compound, method, remark, "bond strength (BDE, 0 K) [eV]"
the gas-phase dissociation Hf(NH2)2(NMe2)2 → Hf(NH2)2(NMe2) + NMe2, ωB97M-V//ωB97X-D3(BJ), not checked against measurements, 4.08